Calculated properties

compound  case  functional  remark  thermodynamic charge transition level ε(-1/-2) referenced to the In<sub>0.5</sub>Ga<sub>0.5</sub>As valence band maximum [eV]  (-1/-2) charge transition level below the CBM of In<sub>0.5</sub>Ga<sub>0.5</sub>As [eV]  E<sub>t</sub> − E<sub>v</sub> (-1/-2), a-Al<sub>2</sub>O<sub>3</sub> [eV]  trap depth below the conduction band of amorphous Al<sub>2</sub>O<sub>3</sub>, -1/-2 transition [eV]
O vacancy close to the interface between Al<sub>2</sub>O<sub>3</sub> and the cation-terminated (001) surface of In<sub>0.5</sub>Ga<sub>0.5</sub>As  0.8 Å into the amorphous Al2O3 from interface 2, the lower cation-terminated (001) face of In0.5Ga0.5As against Al2O3, at a site bonded to 1 Al + 1 Ga + 1 In  hybrid DFT (HSE06)  one site in one model; one charge is only metastable; includes a wider rearrangement of the stack; this method missed its lab check  0.98  -0.46  2.95  2.49